Computed values

[rev-vdW-DF2] Co diffusion along the coincidence interface of Cu(111) with two sheets of 2H-MoS2, matched at 19:12 surface cells, rotated by 6.6°, MoS2 strained by -0.2% and -0.2% (remark: the same calculation in r2SCAN missed its lab check; an idealized interface): energy of substitutional Co relative to the lowest-energy Co configuration there = 0.03 eV, excess energy of the Co_Cu–V_Cu defect complex over the most favorable Co state there = 0.51 eV, ΔE_int for Co (interstitial or interstitialcy, relative to the most stable Co state there) = 0.00 eV